Q: What does r²SCAN give for the (110) surface of Bi4Au2Ra (P42/mnm)?
A: The OH adsorption energy (r2SCAN) is -0.66 eV, the OOH adsorption energy (r2SCAN) is 2.67 eV and the adsorption energy of OH relative to that of OOH at the r²SCAN level is -3.334 eV.

Task: estimate the r²SCAN result for NbScSi (P4/nmm).
Answer: average formation energy E_f for a vacancy set 2.59 eV

Q: What does r²SCAN give for the (11-20) surface of ReNb3Zr2 (R-3m)?
A: The surface energy γ is 2.4 J/m².

Task: estimate the r²SCAN result for Pt2NiLiO6 (C2/m).
Answer: E_form -1.0 eV atom⁻¹

Q: What does r²SCAN give for Ba4Nb2O9 (P63/m)?
A: The r2SCAN electronic dielectric constant is 3.76.

Q: What does HSE06 give for CuC3N7H2 (P21/c)?
A: The theoretical band gap is 3.6 eV.

Q: What does r²SCAN give for the (10-13) surface of Co2La2Te (P63/mmc)?
A: The surface energy γ is 0.9 J/m².

Q: What does r²SCAN give for the (100) surface of Zr4PTe5 (C2/m)?
A: The ΔE_ads of undissociated CH4 at the r²SCAN level is -0.11 eV.

Task: estimate the r²SCAN+rVV10 result for SnAg2SrS4 (I222).
Answer: ionisation energy of a hydrogen-like donor 28.3 meV, donor Bohr radius 19.3 Å and static permittivity ε_s in the screened Coulomb potential of a point charge 13.2

Task: estimate the r²SCAN result for Rh5Mg2SiB2 (P4/mbm).
Answer: bulk modulus B 219 GPa

Q: What does r²SCAN give for NbTaO4 (Cmmm)?
A: The modulus of rigidity is 107 GPa and the elastic modulus (E) is 282 GPa.

Task: estimate the r²SCAN result for the (231) surface of Ir4Ni (I4/m).
Answer: E_vac − E_F 5.1 eV

Task: estimate the r²SCAN result for nickelous oxide (NiO) (Fm-3m).
Answer: Wulff-shape surface energy Σγ_hkl A_hkl/ΣA_hkl 1.131 J/m², flatness of the crystal's equilibrium form 1, degree of elongation of the equilibrium particle shape 1 and E_f of a 5 nm nanoparticle -1.073 eV atom⁻¹

Q: What does HSE06 give for Ca3SnV4P8O32 (Cm)?
A: The theoretical band gap is 2.5 eV.

Task: estimate the r²SCAN result for WTaTi2B4 (Pmm2).
Answer: magnetic moment per atom 0.0 μB per atom

Q: What does r²SCAN, against HSE06's band edges give for interstitial carbon in alpha-bismuth orthoniobate?
A: The position of the defect's donor level below E_CBM is 1.11 eV and the defect acceptor level above the valence band edge is 3.24 eV.

Q: What does r²SCAN+rVV10 give for the (11-20) surface of ZnMgO2 (P3m1)?
A: The ionization potential (IP) is 5.8 eV.

Q: What does the study of a defect (r²SCAN, against HSE06's band edges) give for an arsenic dopant on a sulfur site in Ag6SiO8S (I41/amd)?
A: The E_form (mid-gap Fermi level, growth conditions favoring the defect) is 0.66 eV and the defect formation energy at mid-gap on the lowest-energy site under the most favorable growth conditions is 0.66 eV.

Task: estimate the r²SCAN result for the (20-1) surface of Ca2ZnGa3 (Cm).
Answer: surface energy γ 0.7 J/m²

Task: estimate the r²SCAN result for InPd2Ba (Pmmn).
Answer: magnetic moment per atom 0.0 μB per atom

Q: What does r²SCAN give for Hf4TiN5 (C2/m)?
A: The bulk modulus B is 271 GPa.

Task: estimate the the study of a defect (r²SCAN+rVV10, against HSE06's band edges) result for N on O's site in SO2F2 (P41212).
Answer: E_form (mid-gap Fermi level, growth conditions favoring the defect) 4.22 eV

Task: estimate the r²SCAN result for Pd8Fe (I4/mmm).
Answer: theoretical band gap 0.0 eV

Task: estimate the r²SCAN+rVV10 result for the (302) surface of Sm2BaSe4 (Pnma).
Answer: surface energy γ 0.8 J/m²

Task: estimate the r²SCANh result for Cu3NaO2 (Ibam).
Answer: E_form -0.8 eV atom⁻¹

Q: What does r²SCAN give for CuCrP2Se6 (C2)?
A: The E_form is -0.3 eV atom⁻¹.

Task: estimate the the study of doping limits (r²SCAN+rVV10, against HSE06's band edges) result for marcasite-type osmium diphosphide.
Answer: n-type dopability limit below the conduction-band minimum (CBM) -1.18 eV, p-type Fermi-level pinning energy above the valence-band maximum -0.54 eV and minimum of the electron and hole doping limits -1.18 eV

Task: estimate the r²SCAN result for Ga4PbO7 (C2/c).
Answer: modulus of rigidity 32 GPa and elastic modulus (E) 88 GPa

Task: estimate the r²SCAN result for the (01-15) surface of Pt3La2Ge (R-3m).
Answer: E_vac − E_F 2.8 eV

Q: What does r²SCAN give for SnCu2Se2S (Cmc21)?
A: The E_form is -0.3 eV atom⁻¹.

Q: What does PBEsol give for the (30-31) surface of LaPd2Ga3 (P6/mmm)?
A: The surface energy γ is 1.3 J/m².

Task: estimate the HSE06 result for Sr3Ge2As4 (C2/c).
Answer: theoretical band gap 1.3 eV